DFT results

RuFeIr4 (Pmmm); LDA+SOC; magnetic moment per atom: 0.2 μ_B/atom
L12 TiAl3 (Pm-3m), (111) surface, 6.8 Å film; LDA (VWN); density of states within about 0.2 eV of the Fermi energy: 0.589 states/eV per atom
MgMnZn6 intermetallic (#38), (010) surface plane, 12.4 Å film; PET-OMat-S (machine-learned potential); surface energy σ: 0.8 J/m^2
YPd2Sb (P63/mmc), neutral Sb vacancy, 32-atom cell; EV93; density of states within about 0.4 eV of the Fermi energy: 0.567 states/eV per atom
In3AlAs4 (R-3m), Sb substituting for In (site 2 of 2), 1 in 12; HSE06 hybrid DFT (remark: doubtful: it includes the strain energy of another functional's geometry); ΔE_sub: 0.2 eV
CaNi3Si2 (calcium nickel silicide) (#191), neutral nitrogen at an interstitial site (N_i), 36-atom cell; r2SCAN meta-GGA; displacement d_max of the most displaced host atom: 0.229 angstrom
Mo2SSe2Te, freestanding sheet; HSE06 hybrid DFT; calculated largest gap near EF: 1.820 eV; calculated HOMO-LUMO gap: 1.820 eV
Cu5In (Cmmm); HSE06 hybrid DFT; density of states within about 0.2 eV of the Fermi energy: 0.245 states/eV per atom
Sc4Pt2PdAg (R-3m), neutral Sc vacancy (8-fold site), 32-atom cell; r2SCAN meta-GGA; density of states within about 0.4 eV of the Fermi energy: 0.603 states/eV per atom
Li2BaSrP2 (lithium barium strontium phosphide) (#12); SevenNet-0 (machine-learned potential); Voigt–Reuss–Hill shear modulus: 21.84 GPa; VRH Young's modulus: 56.72 GPa; elastic modulus C11: 86.87 GPa; elastic modulus C12: 29.91 GPa; elastic modulus C13: 34.30 GPa; elastic modulus C33: 57.53 GPa
V6IrRh intermetallic (#200); GGA-PBEsol; V/N: 13 A^3/atom
La3MnRu5Sb6 (P2), far pair; GGA-PBEsol; density of states within about 0.4 eV of the Fermi energy: 0.746 states/eV per atom; spin polarization near the Fermi level: -13.04 %; total magnetic moment per cell: 4.937 Bohr magnetons; highest spin magnetic moment among all atomic sites: 2.821 Bohr magnetons
gadolinium tritelluride, freestanding sheet; HSE06 hybrid DFT; density of states within about 0.4 eV of the Fermi energy: 0.180 states/eV per atom; highest spin magnetic moment among all atomic sites: 7.091 Bohr magnetons
In3Se4 (indium selenide), freestanding sheet; r2SCAN meta-GGA; density of states within about 0.4 eV of the Fermi energy: 0.174 states/eV per atom
CaHSBr (P63mc), (11-20) surface, 10.8 Å film; r²SCAN+SOC; calculated minimum direct energy gap: 4.591 eV
SrMnIrP2 (strontium manganese iridium phosphide) (#119), (100) surface plane, 7.9 Å film; GGA-PBEsol; workfunction: 4.0 eV